Q: What does DFT-PBE give for the (111) beta-cobalt surface (slab thickness = 4.0 Å)?
A: The density of states N(E) averaged over approximately EF ± 0.2 eV is 0.754 states/eV per atom, the spin polarization near the Fermi level is -57.63 % and the maximum local spin moment is 1.738 μB.

Task: estimate the DFT-r2SCAN result for the (110) MoTiN surface (I4_1md) (slab thickness = 5.9 Å).
Answer: density of states N(E) averaged over approximately EF ± 0.2 eV 0.871 states/eV per atom